| crystal | method | remark | AF thermal conductivity at 300 K [W/mK] | thermal diffusivity α at 300 K [mm²/s] |
|---|---|---|---|---|
| amorphous Hf74Y15Si11 oxynitride with 20% N | r²SCAN+rVV10 | a learned potential made the glass; this method failed its lab check; its conductivities tend to be low | 0.767 | 0.317 |
| a-Al$_{0.61}$P$_{0.17}$B$_{0.14}$Si$_{0.08}$O$_{1.71}$ | r²SCAN+rVV10 | a learned potential made the glass; this method failed its lab check; its conductivities tend to be low | 1.08 | 0.485 |
| a-Mg$_{0.38}$Al$_{0.31}$Si$_{0.31}$O$_{1.465}$ | r²SCAN+rVV10 | a learned potential made the glass; this method failed its lab check; its conductivities tend to be low | 1.18 | 0.517 |
| a-Ge$_{0.32}$Si$_{0.33}$S$_{0.35}$ | r²SCAN+rVV10 | a learned potential made the glass; this method failed its lab check; its conductivities tend to be low | 0.297 | 0.194 |